Task: estimate the GGA-PBEsol result for BeCdSi2Bi4 [I-4].
Answer: lowest zone-center optical phonon frequency (negative if imaginary) 31.34 1/cm

Task: estimate the r²SCAN result for Ta2NiIrPt2Zn2 [C222] ((001) plane strained biaxially by +1.6%).
Answer: d_max from Pt to its first coordination shell 2.857 Å and (001) out-of-plane strain -1.305 %